DFT results

Calculations on the reaction GeH3* → GeH2* + H* (decomposition of an adsorbed fragment; the group's H moves to a surface Si atom that is three or more bonds from its site, and its Ge atom bonds to a surface Ge atom that is two bonds from its site) at the two atoms of one dimer (Si-GeH3 and Si-H) on otherwise clean silicon(001)-2×1 with one germanium atom in the nearest like top site not bonded to the site (A = 2.36 nm² per surface cell) with rev-vdW-DF2//r²SCAN+rVV10 (remark: r2SCAN+rVV10 missed its lab check on barriers; a bare dimer is flat rather than buckled in some state; a lower path may exist; a spin crossing wasn't calculated; a structure isn't fully relaxed) yield an activation barrier of 0.76 eV and a reverse barrier of 0.99 eV.
Calculations on the reaction Si-H* + Ru(tmm)(CO)3 → Si-Ru(CO)3(tmm·H)* (Ru(tmm)(CO)3 = tricarbonyl(trimethylenemethane)ruthenium) on dimerized Si(100)-(2×1) surface saturated with one H atom per dimer atom (A = 1.18 nm² per cell) with rev-vdW-DF2//r²SCAN+rVV10 (remark: r2SCAN+rVV10 missed its lab check on barriers; from a constrained structure, not a true saddle) yield an activation barrier (from the adsorbed state) of 1.53 eV and a transition-state energy (relative to the separated reactants) of 1.18 eV.